## Ru(0001)-(2×2)-O (0.25 ML, hcp sites), reaction Hf(NMe2)4 → C8H23HfN4* + H* (by C-H scission, on the surface's metal atoms; Hf(NMe2)4 = tetrakis(dimethylamido)hafnium), in-plane cell area 1.01 nm²
rev-vdW-DF2//r2SCAN+rVV10 results
remark: r2SCAN+rVV10 missed its lab check on barriers; crowded by its periodic images
activation energy from the adsorbed state: 0.72 eV
energy of the transition state with respect to the separated reactants: -1.92 eV

## nitrided SiO2 on Si(110), Si atom (bonded to 2 O at 1.62 Å and 2 N at 1.74 to 1.77 Å; 2.1 Å into the amorphous SiO2 from the interface) in a stack
PBEsol ΔSCF on HSE06 geometries results
remark: atoms' shifts narrowly missed their lab check; one small model of the interface; the frozen core made Si's shifts 12% too large in test molecules; includes this model's interface dipole
Si 2p BE shift (reference: mean Si⁰ peak position inside the Si layer): 2.89 eV
initial-state (IS) term of the Si 2p core-level shift (CLS) with the mean line inside the Si taken as zero: 1.25 eV
total minus initial-state Si 2p core-level shift (both relative to the mean line inside the Si): 1.64 eV

## dehydrated amorphous SiO2 surface exposing strained silicon atoms and bearing 1.4 free OH groups per square nanometer, N atom (in C2H6N; bonded to 2 C, and to Si of the surface) of reacted Ta(NMe2)5 (split into C8H24N4Ta (on O) and C2H6N (on Si)), θ = 0.69 nm⁻²
PBEsol ΔSCF on r2SCAN+rVV10 geometries results
remark: its lab check passed, but had no case like this; one small patch, and a learned potential made the glass; the surface is metastable, as it has a lower form; other products may be lower
N 1s XPS peak position on a binding-energy scale zeroed at the adsorbate-free surface's vacuum level and calibrated with one measured line: 404.61 eV

## gas-phase reaction TaBr5 + N2H4 → Ta(NH2NH)Br4 + HBr
transition-state theory with Eckart tunneling on r2SCAN-D4//ωB97X-D3(BJ) results
remark: the same calculation in ωB97M-V missed its lab check on rates; overstated, as the saddle lies below the reactants
common logarithm of the high-pressure limiting rate coefficient in cm³ molecule⁻¹ s⁻¹ at 100 °C: -11.9
common logarithm of the high-pressure limiting rate coefficient in cm³ molecule⁻¹ s⁻¹ at 200 °C: -12.7
common logarithm of the high-pressure limiting rate coefficient in cm³ molecule⁻¹ s⁻¹ at 300 °C: -13.2
common logarithm of the high-pressure limiting rate coefficient in cm³ molecule⁻¹ s⁻¹ at 400 °C: -13.5

## monoclinic HfO2 (P21/c), Mn on Hf's site, charge -1, spin 2, about C1 symmetry, nucleus: O with 3 Hf at 2.08 to 2.18 Å and 1 Mn at 2.26 Å, 2.26 Å from the atom with the most spin
r2SCAN on HSE06 geometries results
remark: in a test radical the isotropic part was over 25% off the all-electron value
¹⁷O isotropic hyperfine coupling constant: -12.3 MHz
¹⁷O axial hyperfine parameter b with A∥ = a + 2b: -1.91 MHz

## fluorinated α-Al2O3(0001), with 15.3 bridging F per nm², etch step *AlF3 + *O + HF(g) + H2O(g) → *AlF3-F + *O-H + H2O(g) (HF splitting its H-F bond over AlF3 and O, with H2O as the proton's relay), A_cell = 1.37 nm²
r2SCAN+rVV10 results
remark: not checked against measurements
ΔE_ads of the co-adsorbed reactant pair (negative if favorable): -0.75 eV

## Al(C2H5)2* dissociation into Al(C2H5)* and C2H5* on the Al/Ir-terminated IrAl(110) surface
rev-vdW-DF2 results
remark: this method missed its lab check
activation energy from the adsorbed reactant: 0.36 eV

## stack of 7 MoSe2 monolayers arranged as AbA BcB CaC AbA BcB CaC AbA, site order: bottom to top, uppercase = anion
r2SCAN+rVV10 results
remark: not checked against measurements
atom-averaged electrostatic potential of layer 5 minus that of layer 4 (counting from the bottom): -50.4 mV
Δne transferred upwards from layer 4 to layer 5: 1.53 ×10¹² cm⁻²
atom-averaged electrostatic potential of layer 6 minus that of layer 5 (counting from the bottom): -50.3 mV
Δne transferred upwards from layer 5 to layer 6: 1.52 ×10¹² cm⁻²
atom-averaged electrostatic potential of layer 7 minus that of layer 6 (counting from the bottom): -55.7 mV
Δne transferred upwards from layer 6 to layer 7: 1.57 ×10¹² cm⁻²

## amorphous oxide with a metal composition of In:Ga:Zn = 1:1:2, O atom (neighbours Ga at 1.86 Å (which has 4 O), In at 2.10 Å (5 O), In at 2.11 Å (4 O); 3.51 Å from the defect) at an O vacancy (charge +1; the missing O was bonded to 1 In, 1 Ga and 2 Zn; nearest metals Zn at 1.8 Å, In at 2.0 Å, Zn at 2.3 Å, Ga at 2.5 Å and Zn at 3.2 Å)
HSE06 on r2SCAN geometries results
remark: a learned potential made the glass; it may ionize in a larger cell; this form is never the stable one in HSE06
spin-up minus spin-down s-electron count in the atomic PAW sphere: 0.008 electrons
p contribution to the atom's net spin in its projector augmented-wave (PAW) sphere: 0.044 electrons

## (110)-oriented germanium in which every top surface atom carries one H atom, etch step (*Ge)(*GeH)2GeH + HCl(g) → (*Ge)(*GeH)2GeCl + H2(g) (HCl replacing H), A_cell = 1.36 nm²
transition-state theory on r2SCAN+rVV10 results
remark: this method missed its lab check on barriers
decadic logarithm of the barrier-crossing frequency per vacant site in s⁻¹ from the gas at 1 Torr and 25 °C: -16.2
decadic logarithm of the barrier-crossing frequency per vacant site in s⁻¹ from the gas at 1 Torr and 250 °C: -7.8
decadic logarithm of the barrier-crossing frequency per vacant site in s⁻¹ from the gas at 1 Torr and 600 °C: -3.2
log10 of the rate constant in s⁻¹ for reaction from the adsorbed state at 25 °C: -9.5

## interstitial O in amorphous InGaZnO4 (cooled at 270 K/ps), at a site where it rests at charge 0 as a peroxide ion, with O bonded to Zn at 1.91 Å, Ga at 2.05 Å, and O bonded to Ga at 1.98 Å, Zn at 1.99 Å
r²SCAN results
remark: a learned potential made the glass; not checked against measurements, and a related check on crystals missed; a single hole may be bound too weakly; one site in one model
effective correlation energy U_eff: 0.33 eV

## (CH3)3CNH2/Mo(111)
optB88-vdW//rev-vdW-DF2 results
remark: the same calculation in rev-vdW-DF2 missed its lab check
adsorption energy E_ads (negative = bound): -1.45 eV
formation energy w.r.t. CH4(g) + NH3(g) + H2(g): 1.15 eV

## reaction Ir(EtCp)(CO)2(g) → Ir(s) + 19/20 cyclo[C(CHCH3)CHCHCHCH](g) + 2 CO(g) + 7/20 CH4(g)
ωB97M-V with measured sublimation enthalpies results
remark: this method missed its lab check
ΔH(298 K) of reaction: 1.52 eV

## pristine (100) surface of TiN, reaction MoO2Cl2 → MoO2Cl2* (between the inhibitors) at a full inhibitor layer of aniline (bound by aniline → C6H6N* + ½ H2; 4.5 per nm²), surface cell area 1.78 nm², p = 10 Pa
transition-state theory on rev-vdW-DF2//r2SCAN+rVV10 results
remark: not checked against measurements; from a constrained structure, not a true saddle; its electronic state is in doubt; the top may be a constrained point on the way into the layer; with estimated vibrations
Arrhenius activation energy for reaction from the adsorbed state (400 °C): 1.36 eV
log10 k_fwd (k_fwd in s⁻¹, adsorbed reactant) at 400 °C: 2.0

## freestanding (111)-oriented Hf0.5Zr0.5O2 thin film 3 cation layers thick, cut from the ferroelectric orthorhombic Pca2_1 phase, polar c axis, layer-by-layer Hf/Zr ordering, no adsorbates
r2SCAN+rVV10 results
remark: not checked against measurements; the k-mesh can miss a band edge
ionization energy (IE) of the surface toward which the polarization points: 6.34 eV
ionization energy of the negative polar surface: 7.22 eV
EA (positive polar face): 2.56 eV
E_vac − E_CBM at the negative polar face: 3.43 eV
calculated band-gap energy (counting any surface states): 3.8 eV

## substitutional nitrogen at the O site in the 180° polarization domain wall lying on (010) in Pca2_1 HfO2, with the tetragonal pattern reversed and the polar layers in register, which is locally Pbca, charge -1, defect at (0.25, 0.25, 0.25) of the non-polar parent's cell, 4-fold O site, one defect per 53 Å² of wall, wall moving with oxygen staying in its cation tetrahedron
r2SCAN on r2SCAN+rVV10 geometries results
remark: not checked against measurements; uncorrected for its images' field, which can attract the wall
energy barrier for the DW to step through the point defect, easy direction of motion: 2.222 eV
Eb (wall step through the defect, harder direction): 2.224 eV
highest overall energy barrier for domain-wall motion past the defect in the easier direction: 2.222 eV
highest overall energy barrier for domain-wall motion past the defect in the harder direction: 2.224 eV

## aluminium nitride (AlN), substitutional Si on the Al site, charge 0, spin 1/2, about Cs symmetry, nucleus: Si with 4 N at 1.80 to 1.89 Å, part of the defect and with the most spin
DD-PBE0 on HSE06 geometries results
remark: this charge is never the stable one; the isotropic part lacks core polarization
Si-29 contact hyperfine constant: -109 MHz
anisotropic HF interaction constant b for ²⁹Si (defined by A∥ = a + 2b): -20.9 MHz

## 10:1:1 amorphous In-Ga-Zn oxide (In:Ga:Zn atomic ratio)
r²SCAN results
remark: a learned potential made the glass; sensitive to soft modes
ionic part of the static dielectric constant: 10.6

## O in place of one Si atom 0.3 Å below the Si-terminated C49-TiSi2(021) surface, axes a < c < b, O relaxes off the site
r2SCAN+rVV10 on rescaled rev-vdW-DF2 geometries results
remark: the same calculation in rev-vdW-DF2 missed its lab check on pure metals; the real surface would probably be partly covered by its own adatoms
substitutional formation energy E_f (μ_O from gaseous H2O minus H2, μ_Si from bulk solid Si): -0.91 eV
energy change on moving the impurity to this site from an equivalent site 5.1 Å below the surface: -2.96 eV

## elemental silicon (Si), defect pair of an interstitial H atom and an interstitial O atom, charge 0, spin 1/2, about Cs symmetry, nucleus: Si with 1 H at 1.56 Å, 1 O at 1.62 Å and 2 Si at 2.30 Å, 3.02 Å from the atom with the most spin
PBEsol on HSE06 geometries results
remark: this charge is never the stable one; probably depends on the cell's size
Voronoi spin population of the atom: 0.059 electrons

## Sb in place of Cu at a Σ5 symmetric tilt grain boundary in FCC Cu (boundary plane (310), tilt axis [001]), 0 K tensile test normal to the grain boundary with no lateral cell relaxation, one Sb atom for every 0.20 nm² of boundary, 40-site bicrystal model measuring 3.6 Å in its narrowest direction with a boundary every 12 Å
r²SCAN results
mean lateral stress (at the highest normal stress, tension positive): 8.7 GPa
shear stress on the boundary plane (at the highest normal stress): 0.0 GPa

## reactant complex of the gas-phase reaction MoH2Cp2 + SiH3OH → MoH(OSiH3)Cp2 + H2, singlet; second reactant: a molecular model of a lone silanol, in its smallest model; surface modeled: silica
PW6B95-D3(BJ)//ωB97X-D3(BJ) results
remark: not checked against measurements
ΔH(298 K) relative to separated reactants: -34.7 kJ/mol

## amorphous In-Zn-O with In:Zn = 1:5, Zn atom (bonded to 4 O at 1.89 to 1.98 Å), defect-free, melt-quenched sample 1
r²SCAN results
remark: such values missed their lab check; a learned potential made the glass
QCC C_Q for Zn-67: -13.1 MHz
EFG asymmetry parameter η: 0.88

## gaseous Rh(iPr-amd), name: (N,N'-diisopropylacetamidinato)rhodium
binary-encounter-Bethe (BEB) theory on Hartree-Fock orbitals with an ωB97M-V threshold results
remark: not checked against measurements; Hartree-Fock's electronic state may differ from DFT's; a ground state's spin is unsure; spin-contaminated
electron-impact total ionization cross section (TICS) at 8 eV: 0.233 Å²
electron-impact total ionization cross section (TICS) at 10 eV: 0.991 Å²
electron-impact total ionization cross section (TICS) at 12 eV: 2.15 Å²
electron-impact total ionization cross section (TICS) at 15 eV: 4.95 Å²
electron-impact total ionization cross section (TICS) at 20 eV: 11.5 Å²
electron-impact total ionization cross section (TICS) at 30 eV: 21.1 Å²